monoclinic HfO2 in P21/c, C on O's site next to Lu on Hf's site, charge +2, spin 1/2, on the O site with 3 Hf at a mean 2.08 Å, about C1 symmetry, nucleus: O with 1 C at 1.37 Å, 1 Hf at 2.13 Å and 1 Lu at 2.28 Å, 1.37 Å from the atom with the most spin | r2SCAN on HSE06 geometries | quadrupole coupling eQVzz/h of ¹⁷O -7.65 MHz | net spin on the atom (in its Voronoi cell) 0.118 electrons